First-principles data

According to PBEsol, defect chalcopyrite mercury gallium sulfide has a directional harmonic mean hole mass ⟨1/mh*⟩⁻¹ of 0.375 m_e.
According to GLLB-SC, Al1 As1 Ga1 P1 (space group Pmm2) (3/3 superlattice) has a directional harmonic mean hole mass ⟨1/mh*⟩⁻¹ of 0.273 m_e.
At the PBEsol level, C4 Ge1 Si1 Sn2 (space group P3m1) (2/2 superlattice) shows a directional harmonic mean hole mass ⟨1/mh*⟩⁻¹ of 0.402 m_e.
At the PBE+D3(BJ) level, Cd1 Cl4 Mg1 (space group C2/m) shows a directional harmonic mean hole mass ⟨1/mh*⟩⁻¹ of 1.459 m_e.
At the rev-vdW-DF2 level, Ge2 S1 Se3 Sn2 (space group Pm) (4/4 superlattice) shows a directional harmonic mean hole mass ⟨1/mh*⟩⁻¹ of 0.551 m_e.
At the PBE level, Al2 As1 Sb1 (space group P-4m2) (1/1 superlattice) shows a directional harmonic mean hole mass ⟨1/mh*⟩⁻¹ of 0.175 m_e, a G_VRH of 33.43 GPa and a Young's modulus E in the Hill approximation of 83.90 GPa.
At the PBE level, Ba1 O6 Sr1 Zr2 (space group P4/mmm) (remark: doubtful) shows a directional harmonic mean hole mass ⟨1/mh*⟩⁻¹ of 1.195 m_e.
According to RPBE, Cd3 S1 Se2 (space group Imm2) has a directional harmonic mean hole mass ⟨1/mh*⟩⁻¹ of 0.249 m_e.
At the PBEsol level, B2 P1 Sb1 (space group R3m) (remark: doubtful: the gap is so narrow that the bands may be inverted) shows a directional harmonic mean hole mass ⟨1/mh*⟩⁻¹ of 0.253 m_e.
At the rev-vdW-DF2 level, Ge2 S1 Se1 Sn2 Te2 (space group Pm) (2/2 superlattice) shows a directional harmonic mean hole mass ⟨1/mh*⟩⁻¹ of 0.381 m_e.
According to LAK, Cs1 K1 P2 Sn2 (space group P3m1) (2/2 superlattice) has a directional harmonic mean hole mass ⟨1/mh*⟩⁻¹ of 0.450 m_e.
According to optB88-vdW, WSeS (tungsten sulfide selenide) (space group P-6m2) (4/4 superlattice) has a directional harmonic mean hole mass ⟨1/mh*⟩⁻¹ of 0.880 m_e.
At the r2SCAN level, As2 Cd1 Mg1 P2 Si2 (space group C2) (1/1 superlattice) shows a directional harmonic mean hole mass ⟨1/mh*⟩⁻¹ of 0.300 m_e.
At the GLLB-SC level, S2 Se1 Te1 Zn4 (space group P-4m2) (1/1 superlattice) (remark: doubtful) shows a directional harmonic mean hole mass ⟨1/mh*⟩⁻¹ of 0.495 m_e.
At the LDA level, Ba1 Cl4 Sr1 (space group P4/mmm) (1/1 superlattice) (remark: doubtful) shows a directional harmonic mean hole mass ⟨1/mh*⟩⁻¹ of 0.987 m_e.
At the PBE level, Hf1 K1 La1 O6 Ti1 (space group Pmm2) (2/2 superlattice) (remark: doubtful) shows a directional harmonic mean hole mass ⟨1/mh*⟩⁻¹ of 1.847 m_e.
According to PBE+D3, Ca1 Cd2 Cl8 Mg1 (space group P2/m) (1/1 superlattice) (remark: doubtful) has a directional harmonic mean hole mass ⟨1/mh*⟩⁻¹ of 1.594 m_e.
According to BLYP, RbNbO3 (space group P4mm) (remark: doubtful) has a directional harmonic mean hole mass ⟨1/mh*⟩⁻¹ of 1.681 m_e.
At the r2SCAN level, A-type yttrium(III) oxide shows a directional harmonic mean hole mass ⟨1/mh*⟩⁻¹ of 0.928 m_e.
At the PBE level, SiGeC6 (space group P-4m2) (1 + 1 superlattice) shows a directional harmonic mean hole mass ⟨1/mh*⟩⁻¹ of 0.424 m_e, a G_VRH of 242.5 GPa, a Young's modulus E in the Hill approximation of 556.6 GPa, an elastic constant C11 of 593.6 GPa, an elastic constant C12 of 27.76 GPa and an elastic constant C13 of 127.4 GPa.
At the LDA level, Ag1 F6 Mg2 Rb1 (space group P4/mmm) (1/1 superlattice) shows a directional harmonic mean hole mass ⟨1/mh*⟩⁻¹ of 3.001 m_e.
At the PBE level, As1 Ga2 P1 (space group P-4m2) shows a directional harmonic mean hole mass ⟨1/mh*⟩⁻¹ of 0.123 m_e.
According to MS2, Ga3P2As (space group Cm) has a directional harmonic mean hole mass ⟨1/mh*⟩⁻¹ of 0.235 m_e.
According to r2SCAN, Th2N2BrCl (space group P21/m) (2 + 2 superlattice) (remark: doubtful) has a directional harmonic mean hole mass ⟨1/mh*⟩⁻¹ of 1.153 m_e.